First-principles data

With r2SCAN, we obtain for Nb₂V₆BeB₄ (I4/mcm, no. 140) a density of 6.25 g/cm³, a cohesive energy of 5.91 eV/atom and a states at Fermi level of 0.618 per eV per atom.
Calculations on the (102) Co₃NiAlSi₃ surface (P2₁, no. 4) (ISPIN = 1) with r2SCAN yield a surface energy of 2.24 J/m².
Calculations on CoMnSe₃ (P6₃22, no. 182) with r²SCAN+rVV10 yield a density of 6.17 g/cm³, an energy above competing phases of 135 meV/atom, a cohesive energy of 3.77 eV/atom and a states at Fermi level of 0.36 per eV per atom.
With r2SCAN, we obtain for ScMn₃Si (Cmcm, no. 63) a net moment of 0.00 μB per atom.
With r²SCAN+U, we obtain for Cu₃Mg₂OsO₆ (C2/m, no. 12) a density of 6.27 g/cm³.
With r2SCAN, we obtain for Mo₂Fe₂SiAs (Pmc2₁, no. 26) a volume of 13.5 Å³ per atom.
Calculations on Cr2Ge (Pnma) with r2SCAN yield a volume of 14.6 Å³ per atom.
Calculations on Rb2K2ZrPo4 (Pnma) with r²SCAN+rVV10 yield a density of 4.65 g/cm³, an energy above competing phases of -6 meV/atom and a cohesive energy of 3.16 eV/atom.
With r2SCAN, we obtain for the (10-10) Ni₃Ga₂As surface (P-6m2, no. 187) (ISPIN = 1) a surface energy of 1.46 J/m².
With r2SCAN, we obtain for Nb₂Si₂SbTe (P4mm, no. 99) a net moment of 0.00 μB per atom.
With r2SCAN, we obtain for the (001) TiVCrC surface (P4/nmm, no. 129) a work function of 3.97 eV.
With r²SCAN+U, we obtain for the (201) Gd₂Ni₂O₅ surface (P4/mmm, no. 123) (remark: perhaps lowered by a distortion) a surface energy of 0.69 J/m².
With r2SCAN, we obtain for NaCu₂Mg₂CrV₄O₁₆ (C2/m, no. 12) a bulk modulus of 120 GPa.
With r2SCAN, we obtain for Mo₃Fe₂SiC (Fd-3m, no. 227) (along: 1 0 0) an ideal tensile strength along a cube axis of 33.6 GPa and a tensile strain at the peak stress of 16 %.
Calculations on LiAlCl₄ (I-4, no. 82) with derived from r²SCAN and from the RPA on the volume (on r²SCAN's orbitals) yield a shrinkage by the RPA of 4.5 %.
Calculations on ReCoCu₂AuGe (P3m1, no. 156) with r2SCAN yield a largest atomic moment of 1.78 μB, a magnetisation of 0.39 T, a size of the spin polarisation at Fermi level of 2 % and a lead of parallel spins over the best other order of 101 meV per magnetic atom.
Calculations on Ta₁₁Au₂C₉ (R-3m, no. 166) with r2SCAN yield a shear modulus of 130.9 GPa and a Young's modulus of 340 GPa.
With r2SCAN, we obtain for Li5N (C2/c) a density of 0.99 g/cm³, an energy above competing phases of 14 meV/atom, a cohesive energy of 2.40 eV/atom and a states at Fermi level of 0.21 per eV per atom.
With r²SCAN+rVV10, we obtain for MgAu₂S₂ (P-1, no. 2) a volume of 21.6 Å³ per atom.
With r2SCAN, we obtain for Ti₂MoAl (Fm-3m, no. 225) a density of 5.72 g/cm³, an energy above competing phases of 7 meV/atom, a cohesive energy of 5.00 eV/atom and a states at Fermi level of 0.74 per eV per atom.
With r2SCAN, we obtain for CaCdVO₃Te (P1, no. 1) a volume of 20.2 Å³ per atom.
When CuWO4 (P-1) is measured, the formation enthalpy is -1105 kJ/mol (298 K). With r²SCAN+U, we obtain for CuWO₄ (P2/c, no. 13) an energy of formation of -1.73 eV per atom.
Calculations on Ca2CrH6 (Fm-3m) with r2SCAN yield a net moment of 0.22 μB per atom.
With r2SCAN, we obtain for Rb₃Y₂(AsO₄)₃ (C2/c, no. 15) a density of 4.51 g/cm³, an energy above competing phases of 24 meV/atom and a cohesive energy of 4.97 eV/atom.
With a learned potential, on a structure that the potential relaxed and DFT didn't, we obtain for BiRh₃S₆ (Cmcm, no. 63) a volume by a learned potential, on a structure that it relaxed and DFT didn't of 18.03 Å³ per atom, a formation energy by a learned potential, on a structure that it relaxed and DFT didn't of -0.370 eV per atom and an energy above rivals by a learned potential, on a structure that it relaxed and DFT didn't of 153 meV per atom.
Calculations on KCN (P4/mmm, no. 123) with r2SCAN yield a calculated band gap of 2.64 eV.
With r2SCAN, we obtain for Li₄Cu₉AlAs₂Cl₂ (P4mm, no. 99) a shear modulus of 36 GPa and a Young's modulus of 92 GPa.
With PBEsol, we obtain for Ti4O (Cmce) a shear modulus of 52 GPa and a Young's modulus of 139 GPa.
With r²SCAN+rVV10, we obtain for Au₂SbI (P4/mmm, no. 123) an energy of formation of 0.04 eV per atom.
Calculations on Mn₂Co₃NiSi₃ (P6₃/mcm, no. 193) with r2SCAN yield a gain of a spin spiral over the lowest collinear order of 0.0 meV per magnetic atom, a twist of the spin spiral of 0 ° per nm and an angle from collinear of the spiral's nearest spins that turn of 0.00 °.
With r²SCAN+U, we obtain for ZnNiGeO₄ (P4₁22, no. 91) a density of 6.09 g/cm³.
Calculations on the (001) surface of TmFeO3 (Pnma) with r²SCAN+U yield a surface energy of 1.57 J/m².